First-principles data

We ran PBEsol on HSE06 geometries on Sc<sub>Zr</sub>-V<sub>O</sub> in monoclinic zirconium(IV) oxide (charge +2, spin 1/2, on the O site with 3 Zr at a mean 2.09 Å, about C1 symmetry, nucleus: Sc with 6 O at 2.04 to 2.17 Å, part of the defect, 2.17 Å from the atom with the most spin) (remark: not checked against measurements; the sign means little, as η is near 1) and found that its quadrupole coupling eQVzz/h of ⁴⁵Sc is -29.1 MHz.